First-principles data

the gas-phase dissociative ionization e⁻ + WOCl4(AsH3) → WOCl4⁺ + AsH3 + 2 e⁻; ωB97M-V//ωB97X-D3(BJ) (remark: not checked against measurements); thermochemical threshold energy at 0 K: 10.71 eV
polar orthorhombic (Pca21) ZrO2 with Sc on 6.25% of the cation sites and Ta on 6.25% of the cation sites, stress-free, one quasi-random Zr28Sc2Ta2O64 cell; HSE06 on r²SCAN+rVV10 geometries (remark: not checked against measurements); computed band gap (counting any defect levels): 5.27 eV
hafnium oxide (HfO$_{2}$) (space group P2$_{1}$/c, No. 14), baddeleyite form with β = 100° and a < b < c, stretched by the same strain in all directions in the (100) plane, thickness unconstrained; DFT-r2SCAN; mean in-plane true stress (at 5.2% biaxial strain): 15.3 GPa; mean in-plane true stress (at 5.5% biaxial strain): -5.68 GPa; mean in-plane true stress (at 6% biaxial strain): -6.07 GPa
P occupying Ti sites at the (011) twin plane in C54 TiSi$_{2}$, 3.53 solute atoms per square nanometre, a-axis shortest, c-axis longest; r²SCAN + Landauer transport (remark: this method missed its lab check on pure metals' clean boundaries; may not be converged); specific resistance added to the clean boundary's: 1.21 fΩ m²; specific resistance: 2.04 fΩ m²; mean electron reflection probability: 55.5 %; Landauer conductance per area: 0.2720 ×10¹⁵ S/m²
C on O's site in a stack of amorphous Al2O3 between TaN(001) electrodes with 4.8 more O per nm², 2.1 Å from the electrode's outer plane at interface 1, at a site bonded to 2 Al + 1 Ta, 8.0×10¹³ per cm²; LAK (remark: one site in one model; not checked against measurements); formation energy at the electrode's Fermi level (against graphite and O2 molecules): 6.76 eV
m-phase HfO$_{2}$(010) film between TiN(001) contacts with 3.7 added oxygen atoms per square nanometer, O atom (bonded to 1 Al at 1.84 Å and 2 Hf at 2.04 to 2.22 Å; bonded to the added Al; 2.0 Å into the monoclinic HfO2(010) from the electrode's outer plane) at Al on Ti's site (in the electrode's outer plane) in a stack; r²SCAN ΔSCF (remark: atoms' shifts narrowly missed their lab check; one small model of the interface; the oxide's binding energies are probably too high); core-level O 1s binding energy (from the Fermi level, calibrated to one measured line): 530.68 eV
bare (111)-oriented copper surface, In atom (bonded to 3 C, and to 3 Cu of the surface) of intact adsorbed InMe3, adsorbate coverage of 1.14 per nm²; r²SCAN on r²SCAN+rVV10 geometries (remark: at best metastable, as a reacted form is lower); Bader charge of In (ground state): 1.05 e; Bader charge of In (with the core hole, counting its charge): 1.22 e; adsorbate's gain of Bader electrons with the core hole (which overstates the charge transfer): 0.70
amorphous Si$_{3}$N$_{4}$ with 4.3 × 10¹⁴ F/cm² and 4.3 × 10¹⁴ NH/cm², etch step (*N)SiF3 + HF(g) → *NH + SiF4(g) (HF breaking the last Si-N back bond; once the site has reacted with 2 HF), Si site with initial Si-F bond lengths of 1.57, 1.58 and 1.58 Å and Si-N of 1.67 Å, cleavage of the 1.67 Å bond, 1.16 nm² surface cell; HSE06-D3(BJ)//r²SCAN+rVV10 (remark: one patch of a glass that a learned potential made; one site of one small amorphous model; the surface is metastable, as it has a lower form); computed gap of the thin slab with its surface states (before the step): 5.08 eV; highest occupied level of the slab (before the step, relative to vacuum): -6.86 eV; lowest unoccupied level of the slab (before the step, relative to vacuum): -1.79 eV
bare (0001)-oriented ruthenium surface, Si atom (in BrSi; bonded to Br, and to 3 Ru of the surface) of reacted SiBr4 (split into BrSi (on Ru) and 3 × Br (on Ru)), adsorbate coverage of 0.99 per nm²; PBEsol ΔSCF on r²SCAN+rVV10 geometries (remark: not checked against measurements; other products may be lower); core-level Si 2p3/2 binding-energy shift (relative to Si bonded to 4 Br in gaseous SiBr4, after adding the adsorbate-free surface's work function): -4.87 eV
O-deficient, Y-doped monoclinic Hf$_{0.5}$Zr$_{0.5}$O$_{2}$ (P21/c), 6.25% of cation sites holding Y and 1.56% of O sites empty for charge neutrality, in-plane lattice fixed to the polar phase's (001) plane at -3% biaxial strain, most stable orientation of this phase, one Hf$_{15}$Zr$_{15}$Y$_{2}$O$_{63}$ special quasirandom structure; DFT (LDA) (remark: not checked against measurements); energy relative to the polar Pca21 film: -12.5 meV per formula unit
third transition state in the aqueous cleavage of the Si-O bond of Si(OSiH3)(OH)2-OSiH3 (a cluster model of SiO2) by HF with H3PO4, 3 further explicit waters, etchant at 1 mol/L, its parts already together, associative path; at this point: Si-O breaks; B3LYP-D4/C-PCM; Si-O distance (bond to the leaving group): 2.232 Å; magnitude of the imaginary frequency: 129 cm-1
molybdenum film growth reaction Mo(C$_{6}$H$_{6}$)$_{2}$(g) + 24 H$_{2}$O(g) → Mo(s) + 12 CO$_{2}$(g) + 30 H$_{2}$(g); r²SCAN+rVV10//rev-vdW-DF2 (remark: this method missed its lab check, putting depositions too far uphill); electronic reaction energy: 11.88 eV; reaction free energy with each gas at 1 bar (200 °C): -1.96 eV; reaction free energy with each gas at 1 bar (300 °C): -3.76 eV; reaction free energy with each gas at 1 bar (400 °C): -5.65 eV
quartz (SiO$_{2}$) (space group P3$_{2}$21, No. 154), K$_{i}$, net magnetization 0 μB (q = +1), 1 μB (q = 0); DD-r²SCAN (remark: one charge is never the lowest (negative U)); mass-weighted displacement ΔQ between the charge states (+1/0): 9.92 amu^½ Å; largest displacement of an atom between the charge states (+1/0): 0.87 Å
PFO* dissociation to PO* + F* at the (111) surface of iridium; harmonic transition-state theory on RPBE//rev-vdW-DF2; log10 of the forward rate constant in s⁻¹ (200 °C): 3.6; log10 of the forward rate constant in s⁻¹ (300 °C): 5.4; log10 of the forward rate constant in s⁻¹ (400 °C): 6.6; log10 of the backward rate constant in s⁻¹ (300 °C, per site at unit coverages): 8.7
am-InGaZnO$_{4}$, In atom (with a share of the trapped electrons; neighbours O at 2.14, 2.16, 2.28 and 2.58 Å; nearest metal Zn at 2.55 Å; 3.28 Å from the defect) at interstitial H (charge -1; as a hydroxyl; nearest metals Zn at 2.5 Å, Ga at 2.6 Å, Ga at 2.6 Å, Zn at 2.7 Å and In at 3.0 Å); HSE06 ΔSCF on r²SCAN geometries (remark: not checked against measurements; a learned potential made the glass; it may ionize in a larger cell; metals trap two of the electrons, and in HSE06 such forms are almost never as stable as charge +1; includes a lasting rearrangement of the glass; without the cell's charged background, about 0.2 eV higher per unit of positive charge); core-level In 3d binding-energy shift (relative to its element's mean in the defect-free film): -0.64 eV
reaction 2 Ni(Me-amd)2(g) + SiH4(g) → Ni2Si(s) + 4 CH3CHNCH3(g) + 4 HCN(g) + 4 H2(g), Me-amd: N,N'-dimethylacetamidinate; optB88-vdW//rev-vdW-DF2 (remark: this method missed its lab check, putting depositions too far uphill); electronic reaction energy: 4.02 eV; reaction free energy with each gas at 1 bar (200 °C): -3.17 eV; reaction free energy with each gas at 1 bar (300 °C): -4.45 eV; reaction free energy with each gas at 1 bar (400 °C): -5.74 eV
amorphous ternary oxide containing gallium and zinc in a mole ratio of 1 to 2, Zn atom (bonded to 4 O; 2.82 Å from the defect) at interstitial H (charge -1; as a hydroxyl; nearest metals Zn at 2.5 Å, Zn at 2.7 Å, Zn at 2.8 Å, Ga at 2.9 Å and Ga at 3.0 Å); DFT-r2SCAN (remark: such values missed their lab check; a learned potential made the glass; it may ionize in a larger cell; metals trap two of the electrons, and in HSE06 such forms are almost never as stable as charge +1); quadrupole coupling C_Q of ⁶⁷Zn: -25.9 MHz; field-gradient asymmetry η: 0.57
rhombohedral Sb$_{2}$Te$_{3}$ (space group R-3m, No. 166), Cu$_{i}$; DD-RSH-CAM (remark: a lower state may be missing; this method missed its lab check); highest stable charge: 1 e; lowest stable charge: 0.00 e
ZrCp(NMe2)3 adsorbed on Si(100)-(2×1), with one Cl on each dimer atom, coverage 0.85 per nm², intact; r²SCAN+rVV10 (remark: the gap nearly closes, so it's sensitive to the cell and method); net Bader charge on the adsorbate: 0.06 e; vacuum level shift on adsorption: -0.16 eV
gallium arsenide (GaAs), Ti$_{Ga}$, charge +1, atom: Ga with 4 As at 2.45 to 2.49 Å, 4.0 Å from the defect; HSE06 ΔSCF on r²SCAN geometries (remark: such values missed their lab check, which had only other elements; one k-point can split like atoms by about 0.3 eV); core-level Ga 2p binding-energy shift (relative to the perfect crystal): 0.26 eV
molybdenum silicide (MoSi$_{2}$) (space group I4/mmm, No. 139), migration of a lattice Si atom into a neighboring V_Si site, hop length 2.63 Å, hop vector (-0.5, -0.5, -0.17) in units of the lattice vectors a, b, c; DFT-PBEsol (remark: not checked against measurements); energy barrier: 0.58 eV
AlN:Cr (16.7 cat%), layered hexagonal structure with the layers fixed flat, fully relaxed Al$_{40}$Cr$_{8}$N$_{48}$ supercell, one special quasi-random structure; r²SCAN+rVV10 (remark: an electronic state is unsure); mean Bader charge of Al: 2.53 e; mean Bader charge of Cr: 1.59 e; mean Bader charge of N: -2.37 e
the reaction Ti(CH3CH(CH3)O)3* → Ti(CH3CH(CH3)O)2* + CH3CH(CH3)O* on Al-terminated γ-TiAl(110); rev-vdW-DF2 (remark: this method missed its lab check; the program warned about an electronic state); activation barrier from the adsorbed reactant: 0.93 eV
amorphous Al$_{2}$O$_{3}$ with 7.2 OH/nm², reaction O-H* + MoO2Cl2 → O-MoO2Cl* + HCl at a full inhibitor layer of (diethylamino)trimethylsilane (bound by SiMe3(NEt2) + H* → SiC3H9* + C4H11N; 2.7 per nm²), less one molecule per cell,, 1.11 nm² supercell, gas pressure 10 Pa; transition-state theory on r²SCAN+rVV10 (remark: not checked against measurements; one patch of a glass that a learned potential made; the slab has a lower form; with estimated vibrations); Arrhenius activation energy of the reaction from the adsorbed state (400 °C): 1.18 eV; log10 of the prefactor of the reaction from the adsorbed state in s⁻¹ (400 °C): 13.2; log10 of the rate constant of the reaction from the adsorbed state in s⁻¹ (400 °C): 4.4; log10 of the reverse rate constant in s⁻¹ (400 °C): 8.7; Arrhenius activation energy of desorption of the gaseous product (400 °C): 0.37 eV; log10 of the prefactor of desorption of the gaseous product in s⁻¹ (400 °C): 15.6
aqueous oxidation of the Ge-Ge bond of Ge(SiH3)2(OH)-GeH3 (a cluster model of SiGe) by peracetic acid, 3 additional explicit water molecules, 1 M etchant, single-step oxidation; ωB97M-V/C-PCM//B3LYP-D4 (remark: this method missed its lab check; probably too high, as this functional overestimates saddles with a long O-O bond); Gibbs energy of the transition state relative to the separated reactants (3 Ge-O bonds form, Ge-Ge breaks and O-O breaks, 25 °C): 132.9 kJ/mol
aluminum nitride (AlN), Pt$_{Al}$; G0W0 from r²SCAN + r²SCAN relaxation energies (remark: spin-orbit coupling matters here, and is left out; less sure for a partly filled d or f shell; an unsure finite-size correction; the host's gap may be too narrow; not converged with the cell's size; not checked against measurements); transition level above valence band (-2/-3): 4.63 eV
O vacancy near the interface of SiO$_{2}$ on the polar faces of 4H-SiC, 0.4 Å into the amorphous SiO2 from interface 2, the C face, (000-1), of 4H-SiC against SiO2, total charge +1, reaction: among the atoms of Si-H-C, a step that breaks C-H and forms C-Si and O-H; DFT-HSE06 (remark: one path at one site in one model; a more direct path may be much lower; not checked against measurements); forward barrier: 1.65 eV
Ru2Si (space group Pnma), randomly placed Ru vacancies, 6.2 per 100 lattice sites, or 9% of the Ru sites, atoms at rest, averaged over directions; r²SCAN + Kubo-Greenwood on PBEsol geometries (remark: not checked against measurements); residual resistivity: 150 μΩ cm; residual resistivity per defect concentration: 24 μΩ cm per % of sites
gaseous Ir(OMe)⁺, quartet, cation of: methoxoiridium; r²SCAN-D4//ωB97X-D3(BJ) (remark: the doublet is spin-contaminated, so the true gap may differ much); electronic energy of the doublet relative to the quartet: 0.31 eV
isolated neutral C–Fe atom pair, ΔE = E$_{pair}$ − ΣE_atom, lowest electronic state identified; scalar-relativistic Hartree-Fock (remark: not checked against measurements); interaction energy (1.4 Å apart): 2.832 eV
H$_{3}$PO$_{4}$-assisted Si(NH$_{2}$)F$_{2}$-NHSiH$_{3}$ + H2O reaction (aqueous Si–N cleavage, silicon nitride cluster model), 3 additional explicit water molecules, 1 M etchant, associative pathway, not the lowest path found; ωB97M-V/SMD//B3LYP-D4 (remark: this method missed its lab check; ωB97M-V's Si-N barriers are far below those from measured etch rates); Gibbs energy barrier at 25 °C (largest rise from the reactants or any minimum reached first): 48.6 kJ/mol
amorphous 1:3:6 indium-gallium-zinc oxide, O atom (of a hydroxyl; neighbours Zn at 1.93 Å (which has 4 O), Zn at 1.98 Å (4 O); H at 0.980 Å; 0.98 Å from the defect) at interstitial H (charge -1; as a hydroxyl; nearest metals Zn at 2.4 Å, Zn at 2.5 Å, Zn at 2.6 Å, Ga at 2.6 Å and Zn at 3.0 Å); LAK on r²SCAN geometries (remark: such values missed their lab check; a learned potential made the glass; metals trap two of the electrons, and in HSE06 such forms are almost never as stable as charge +1; includes a lasting rearrangement of the glass); quadrupole coupling C_Q of ¹⁷O: 5.76 MHz; field-gradient asymmetry η: 0.81